compound	space group	case	method	workfunction [eV]
Ta3W2Mo(100)	P2/m	11.2 Å thick film	r2SCAN meta-GGA	3.85